Calculations on a (001)-oriented surface of monoclinic AlO4P (P2_1, no. 4) (film thickness 9.0 Å) with DFT-r2SCAN yield an electron affinity χ of 3.88 eV. Calculations on a (11-20)-oriented surface of trigonal AlAsGa2P2 (P3m1, no. 156) (film thickness 3.9 Å) with DFT-r2SCAN yield an electron affinity χ of 3.64 eV. Calculations on a S_Se center (site 3 of 3) in a sheet of As2Se3 (1 in every 18 substituted) with DFT-PBE yield an electron affinity χ of 4.55 eV. As measured, CeO2 (Fm-3m) has an electron affinity of 4 eV (from conduction band minimum versus vacuum). Calculations on a (111)-oriented surface of ceria (CeO2) (Fm-3m, no. 225) (film thickness 9.3 Å) with DFT-PBE yield an electron affinity χ of 4.51 eV. With DFT-HSE06, we obtain for a free-standing 2D crystal of hexagonal BP (P6_3/mmc, no. 194) (layer count 2) an electron affinity χ of 4.55 eV. Calculations on a (010)-oriented surface of cotunnite-type BaI2 (film thickness 8.2 Å) with DFT-PBE yield an electron affinity χ of 2.99 eV. Calculations on a (001) film of Sc2InN3 (about 10 Å thick ({110} on the underlying cubic axes)) with DFT-HSE06 yield an electron affinity χ of 2.57 eV. With DFT-PBEsol, we obtain for a (100)-oriented surface of tetragonal GeSi3Sn2 (I-4m2, no. 119) (H-terminated 6.2 Å slab) an electron affinity χ of 3.63 eV.